Simulation summary

## BiPtPd₂ (No. 123)
r2SCAN results
nearest-neighbour bond length d(Pd–Bi): 2.91 Å
nearest-neighbour bond length d(Pd–Pt): 2.91 Å

## CsK2TaTe4 (I-42m)
r²SCAN+rVV10 results
nearest-neighbour bond length d(Ta–Te): 2.62 Å
nearest-neighbour bond length d(K–Te): 3.46 Å
nearest-neighbour bond length d(Cs–Te): 3.73 Å